Crystal & Space group & Theory & Result \\
\hline
C12H16K2MgN12O16 & C2/m, No. 12 & r²SCAN + SOC & SOC-induced valence-band spin splitting 0.00 meV; valence-band linear Rashba/Dresselhaus spin-splitting coefficient 0.00 eV Å; conduction-band spin splitting 0.00 meV; conduction band spin splitting parameter α_c 0.00 eV Å \\
C9H12N4O & P2_1, No. 4 & r²SCAN + SOC & SOC-induced valence-band spin splitting 0.00 meV; conduction-band spin splitting 0.00 meV \\
C24H20N6O2 & P-1, No. 2 & r²SCAN + SOC & SOC-induced valence-band spin splitting 0.00 meV; valence-band linear Rashba/Dresselhaus spin-splitting coefficient 0.00 eV Å; conduction-band spin splitting 0.00 meV; conduction band spin splitting parameter α_c 0.00 eV Å \\
C15H9F5N2O2 & P-1, No. 2 & r²SCAN + SOC & SOC-induced valence-band spin splitting 0.00 meV; valence-band linear Rashba/Dresselhaus spin-splitting coefficient 0.00 eV Å; conduction-band spin splitting 0.00 meV; conduction band spin splitting parameter α_c 0.00 eV Å \\
Cs3KAu2Bi2 & Pm, No. 6 & r²SCAN + SOC & SOC-induced valence-band spin splitting 96 meV; conduction-band spin splitting 64 meV; conduction band spin splitting parameter α_c 0.88 eV Å \\
K3InBi2 & Ibam & r²SCAN + SOC & SOC-induced valence-band spin splitting 0.00 meV; valence-band linear Rashba/Dresselhaus spin-splitting coefficient 0.00 eV Å; conduction-band spin splitting 0.00 meV; conduction band spin splitting parameter α_c 0.00 eV Å \\
PaVO5 & C2/c, No. 15 & r²SCAN + SOC & SOC-induced valence-band spin splitting 0.00 meV; valence-band linear Rashba/Dresselhaus spin-splitting coefficient 0.00 eV Å; conduction-band spin splitting 0.00 meV; conduction band spin splitting parameter α_c 0.00 eV Å \\
Cs2RbScBi2 & Ibam, No. 72 & r²SCAN + SOC & SOC-induced valence-band spin splitting 0.00 meV; valence-band linear Rashba/Dresselhaus spin-splitting coefficient 0.00 eV Å; conduction-band spin splitting 0.00 meV; conduction band spin splitting parameter α_c 0.00 eV Å \\
KPb2F5 & Cmcm, No. 63 & r²SCAN + SOC & SOC-induced valence-band spin splitting 0.00 meV; valence-band linear Rashba/Dresselhaus spin-splitting coefficient 0.00 eV Å; conduction-band spin splitting 0.00 meV; conduction band spin splitting parameter α_c 0.00 eV Å \\
C5H8N6OS2 & P-1, No. 2 & r²SCAN + SOC & SOC-induced valence-band spin splitting 0.00 meV; valence-band linear Rashba/Dresselhaus spin-splitting coefficient 0.00 eV Å; conduction-band spin splitting 0.00 meV; conduction band spin splitting parameter α_c 0.00 eV Å \\
C20H24N2O6S2 & P-1, No. 2 & r²SCAN + SOC & SOC-induced valence-band spin splitting 0.00 meV; valence-band linear Rashba/Dresselhaus spin-splitting coefficient 0.00 eV Å; conduction-band spin splitting 0.00 meV; conduction band spin splitting parameter α_c 0.00 eV Å \\
KAg2PS4 & I-42m, No. 121 & r²SCAN + SOC & SOC-induced valence-band spin splitting 0.00 meV; conduction-band spin splitting 0.00 meV \\
CaHgO2 & R-3m, No. 166 & r²SCAN + SOC & SOC-induced valence-band spin splitting 0.00 meV; valence-band linear Rashba/Dresselhaus spin-splitting coefficient 0.00 eV Å; conduction-band spin splitting 0.00 meV; conduction band spin splitting parameter α_c 0.00 eV Å \\
Rb2PbCl6 & Fm-3m & r²SCAN + SOC & SOC-induced valence-band spin splitting 0.00 meV; valence-band linear Rashba/Dresselhaus spin-splitting coefficient 0.00 eV Å; conduction-band spin splitting 0.00 meV; conduction band spin splitting parameter α_c 0.00 eV Å \\
AlP3N3HBr4Cl6 & P-1 & r²SCAN + SOC & SOC-induced valence-band spin splitting 0.00 meV; valence-band linear Rashba/Dresselhaus spin-splitting coefficient 0.00 eV Å; conduction-band spin splitting 0.00 meV; conduction band spin splitting parameter α_c 0.00 eV Å \\
PbYbBr4 & P2/m, No. 10 & r²SCAN + SOC & SOC-induced valence-band spin splitting 0.00 meV; valence-band linear Rashba/Dresselhaus spin-splitting coefficient 0.00 eV Å; conduction-band spin splitting 0.00 meV; conduction band spin splitting parameter α_c 0.00 eV Å \\